Calculated properties

compound; space group; case; theory; remark; result
tetragonal NbZrO₄; P4/mmm; -; WC; doubtful; average DOS within approximately ±0.4 eV of the Fermi level 0.545 states/eV per atom
hexagonal CoCu; P6₃/mmc; substitutional Fe impurity at the Cu site (Fe_Cu), 1 in 18; PBEsol; -; "average DOS within approximately ±0.4 eV of the Fermi level 1.007 states/eV per atom; spin polarisation in the vicinity of the Fermi level -62.65 %; net magnetic moment of the simulation cell (spin only) 29.66 μ_B; largest local magnetic moment (spin contribution) 2.564 μ_B"
triclinic CuC₂N₂S₂; P-1; -; LDA; -; average DOS within approximately ±0.4 eV of the Fermi level 0.324 states/eV per atom
HfZrTi2N4; P-1; -; PBEsol; -; average DOS within approximately ±0.4 eV of the Fermi level 0.387 states/eV per atom
NbWAlC; P63mc; -; PBEsol; -; average DOS within approximately ±0.4 eV of the Fermi level 0.436 states/eV per atom
orthorhombic TaSi₄C₅; Imm2; substitutional P impurity at the Si site (P_Si) (site 2 of 2), 12.5% P; GFN1-xTB (tight binding); doubtful: the cells may differ in a second way, such as a distortion that only some of them made, so their differences needn't come from the stated change; average DOS within approximately ±0.4 eV of the Fermi level 0.200 states/eV per atom
triclinic Li₉Al₄; P-1; substitutional Ga impurity at the Al site (Ga_Al) (site 1 of 2), 1 in 8; PBE+D3; -; average DOS within approximately ±0.4 eV of the Fermi level 0.253 states/eV per atom
monoclinic Hf₂TiVSi₈; Cm; -; PBEsol; -; average DOS within approximately ±0.4 eV of the Fermi level 0.399 states/eV per atom
MoGeSi; Pmn21; Al substituting for Ge (10-fold site), 25% Al; PBE; -; average DOS within approximately ±0.4 eV of the Fermi level 0.259 states/eV per atom
orthorhombic RuCuAl₂; Cmme; -; LDA; -; average DOS within approximately ±0.4 eV of the Fermi level 0.450 states/eV per atom
cubic MoO₃; -; -; PBEsol; -; average DOS within approximately ±0.4 eV of the Fermi level 0.194 states/eV per atom
B2 ZrRu; -; -; PBE; -; average DOS within approximately ±0.4 eV of the Fermi level 0.331 states/eV per atom